Simulation summary

- Zr₃Ga (space group Pm-3m, No. 221): DFT-r2SCAN PDOS(E_F) of zirconium 4d orbitals per eV per atom of Zr 0.70, PDOS(E_F) of gallium 4s orbitals per eV per atom of Ga 0.015, PDOS(E_F) of gallium 4p orbitals per eV per atom of Ga 0.21
- Zr₉In₂Sn (space group P4/mmm, No. 123): DFT-r2SCAN G-modulus 52.2 GPa, tensile modulus 134 GPa, Poisson coefficient 0.28, mass density 7.28 g cm⁻³, bulk modulus −V(∂P/∂V) 102 GPa, A^U 1.2